First-principles data

Formula & Symmetry & System & Theory & Volume [Å³ per atom] \\
\hline
ZrTi2SnTe8 & C2/m & -2.25% uniaxial strain along [010] & PBE+D3(BJ) & 27.9 \\
Pb2SeTe & R3m & - & AM05 & 41.8 \\